Formula & Theory & Remark & Result \\
\hline
reaction Ru(EtCp)* → Ru(cyclo[C(CHCH3)CHCHCHCH])* + H* on Ru(10-11) & harmonic transition-state theory on rev-vdW-DF2 & this method missed its lab check on barriers & base-10 logarithm of the forward reaction rate constant in s⁻¹ at 200 °C 7.8; base-10 logarithm of the forward reaction rate constant in s⁻¹ at 300 °C 8.7; base-10 logarithm of the forward reaction rate constant in s⁻¹ at 400 °C 9.3; log10 of the reverse rate constant in s⁻¹ at 300 °C, per site at unit coverages 3.8 \\
dissociation of adsorbed MoOI into adsorbed MoO and I on Mo(321) & harmonic transition-state theory on optB88-vdW//rev-vdW-DF2 & the same calculation in rev-vdW-DF2 missed its lab check on barriers; an earlier saddle may be higher & base-10 logarithm of the forward reaction rate constant in s⁻¹ at 200 °C 11.0; base-10 logarithm of the forward reaction rate constant in s⁻¹ at 300 °C 11.2; base-10 logarithm of the forward reaction rate constant in s⁻¹ at 400 °C 11.3; log10 of the reverse rate constant in s⁻¹ at 300 °C, per site at unit coverages 11.0 \\
decomposition of adsorbed HCN to adsorbed CH and adsorbed N on the silicon-terminated (10-11) face of hexagonal MoSi$_2$ & harmonic transition-state theory on rev-vdW-DF2 & this method missed its lab check on barriers; a much lower path may exist & base-10 logarithm of the forward reaction rate constant in s⁻¹ at 200 °C -4.3; base-10 logarithm of the forward reaction rate constant in s⁻¹ at 300 °C -1.2; base-10 logarithm of the forward reaction rate constant in s⁻¹ at 400 °C 1.0; log10 of the reverse rate constant in s⁻¹ at 300 °C, per site at unit coverages -0.2; log₁₀ of the surface reaction probability per collision from the gas phase at 300 °C -1.1 \\
cyclo[C(CHCH$_2$)CHCHCHCH]* → cyclo[C(CHCH)CHCHCHCH]* + H* on Rh(111) & harmonic transition-state theory on RPBE//rev-vdW-DF2 & - & base-10 logarithm of the forward reaction rate constant in s⁻¹ at 200 °C 7.4; base-10 logarithm of the forward reaction rate constant in s⁻¹ at 300 °C 8.4; base-10 logarithm of the forward reaction rate constant in s⁻¹ at 400 °C 9.1; log10 of the reverse rate constant in s⁻¹ at 300 °C, per site at unit coverages 8.2 \\
the reaction SiI2CH3* → CH3* + SiI2* on Si-terminated C49-TiSi2(021) (axes a < c < b) & harmonic transition-state theory on rev-vdW-DF2 & this method missed its lab check on barriers; further bonds break past the saddle & base-10 logarithm of the forward reaction rate constant in s⁻¹ at 200 °C -2.7; base-10 logarithm of the forward reaction rate constant in s⁻¹ at 300 °C 0.0; base-10 logarithm of the forward reaction rate constant in s⁻¹ at 400 °C 1.9 \\
dissociation of adsorbed CH$_3$CH$_2$O into adsorbed CH$_3$CHO and H on Ir(111) & harmonic transition-state theory on r2SCAN+rVV10//rev-vdW-DF2 & the same calculation in rev-vdW-DF2 missed its lab check on barriers & base-10 logarithm of the forward reaction rate constant in s⁻¹ at 200 °C 12.4; base-10 logarithm of the forward reaction rate constant in s⁻¹ at 300 °C 12.5; base-10 logarithm of the forward reaction rate constant in s⁻¹ at 400 °C 12.6; log10 of the reverse rate constant in s⁻¹ at 300 °C, per site at unit coverages 8.3 \\
*WBr₄ → *WBr₃ + *Br on t-WSi₂(112) (tetragonal phase, Si-terminated) & harmonic transition-state theory on r2SCAN+rVV10//rev-vdW-DF2 & the same calculation in rev-vdW-DF2 missed its lab check on barriers; the surface itself rearranges; the saddle has no imaginary mode on a rigid slab; the saddle is mainly another motion than the bond's breaking; further bonds break past the saddle & base-10 logarithm of the forward reaction rate constant in s⁻¹ at 200 °C 12.5; base-10 logarithm of the forward reaction rate constant in s⁻¹ at 300 °C 12.5; base-10 logarithm of the forward reaction rate constant in s⁻¹ at 400 °C 12.4 \\
splitting of surface-bound SiH$_3$SiH into surface-bound SiH$_3$ and SiH on the Si-terminated (210) face of TiSi (b shortest, a longest) & harmonic transition-state theory on r2SCAN+rVV10//rev-vdW-DF2 & the same calculation in rev-vdW-DF2 missed its lab check on barriers & base-10 logarithm of the forward reaction rate constant in s⁻¹ at 200 °C 8.0; base-10 logarithm of the forward reaction rate constant in s⁻¹ at 300 °C 8.9; base-10 logarithm of the forward reaction rate constant in s⁻¹ at 400 °C 9.4; log10 of the reverse rate constant in s⁻¹ at 300 °C, per site at unit coverages 10.5 \\